| Formula | Symmetry | System | Functional | Remark | Result |
|---|---|---|---|---|---|
| Hf3Zr2C5 | I4/mmm | (110) surface, 9.3 Å film | DFT-PBEsol | - | D(E) averaged from about 0.2 eV below to about 0.2 eV above E_F 0.168 states/eV per atom |
| Mg3Ga | R-3m, no. 166 | Ge(Ga) defect (site 1 of 2), 1 in every 8 substituted | DFT-PBEsol | - | D(E) averaged from about 0.4 eV below to about 0.4 eV above E_F 0.376 states/eV per atom |
| TaPd2(010) slab | Immm, no. 71 | film thickness 3.8 Å | DFT-r2SCAN | - | average distance from each atom to its closest neighbor 2.605 Å; film thickness measured between the outermost atomic centers 2.628 Å; shortest interatomic distance 2.605 Å |
| HfSnS2Se2 | P3m1, no. 156 | Br(Se) defect (site 2 of 4), 1 in every 16 substituted | optB88-vdW | doubtful: it includes the strain energy of another functional's geometry | ΔE_sub -0.72 eV |
| YRh2PdGa4 | R-3m, no. 166 | neutral V(Pd) defect, 32-atom cell, μ_i = μ_i(pure element) | DFT-r2SCAN | - | energy of formation 0.99 eV |
| Ga3AlAs4 | P3m1, no. 156 | N(As) defect (site 6 of 8), 1 in every 24 substituted | DFT-r2SCAN | - | unit-cell parameter a 3.963 Å; c-axis lattice parameter 26.07 Å; average distance from the impurity site to the 4 nearest atoms 2.048 Å; relative change in volume per atom -2.697 % |
| Pt6Ga8Ge | R-3 | Ni substituting for Pt, 1 in 12 | HISS | - | D(E) averaged from about 0.4 eV below to about 0.4 eV above E_F 0.181 states/eV per atom |
| K2N2Cl | C2/m | (010) surface, 10.5 Å film | PET-MAD-S 1.6 (machine-learned potential) | - | γ_surf 0.31 J/m^2 |
| SnSi3C | R3m, no. 160 | neutral V(Si) defect (site 1 of 6), 40-atom supercell | DFT-r2SCAN | - | D(E) averaged from about 0.4 eV below to about 0.4 eV above E_F 0.154 states/eV per atom |
| Ca4N2ClI | R-3m, no. 166 | O(N) defect, 1 in every 8 substituted | PBEsol+D3 | doubtful: it includes the strain energy of another functional's geometry | ΔE_sub -2.15 eV |
| SrScIn | P4/nmm | (100) surface, 4.9 Å film | DFT-HSE06 | - | ionization energy 2.53 eV |
| langasite-type Ba3Ga3Si2NbO14 | - | La(Ba) defect, 1 in every 6 substituted | DFT-HSE06 | - | theoretical largest spacing between adjacent energy levels near the Fermi level 5.015 eV; theoretical energy of the lowest unoccupied state relative to the highest occupied state 0.000 eV |
| Nb4IrPd3Si4 | Pm | Ge substituting for Si (site 4 of 4), 1 in 8 | DFT-r2SCAN | - | unit-cell parameter a 6.453 Å; b 3.785 Å; c-axis lattice parameter 7.412 Å; average distance from the impurity site to the 9 nearest atoms 2.620 Å; relative change in volume per atom 0.652 % |
| FePtCu | Imm2, no. 44 | - | DFT-r2SCAN | - | unit-cell parameter a 2.710 Å; b 3.671 Å; c-axis lattice parameter 7.918 Å; crystal density 13.26 g/cm^3; average distance from each atom to its closest neighbor 2.626 Å; shortest interatomic distance 2.625 Å |
| La5Ru3Al2 | I213, no. 199 | Fe(Ru) defect, 1 in every 12 substituted | DFT-r2SCAN | - | unit-cell parameter a 9.953 Å; average distance from the impurity site to the 6 nearest atoms 2.816 Å; relative change in volume per atom 0.079 % |
| 4Hb-TaSe2 | P63/mmc | - | MS-PBEl | - | D(E) averaged from about 0.4 eV below to about 0.4 eV above E_F 0.535 states/eV per atom |